At the SCAN+rVV10 level, Hg(Cd) in sphalerite-type CdSe (1 in 16) shows a calculated widest gap near the Fermi level of 0.750 eV and a calculated gap between filled and empty levels of 0.750 eV. Measurements on undoped CdSe (sphalerite, F-43m) find a band gap of 1.7 eV (300 K, direct).
According to vdW-DF3-opt1, Nb(Ti) in Mo4W2TaTi [R-3m] (25% Nb) has a density of states within about 0.4 eV of the Fermi level of 0.602 states/eV per atom.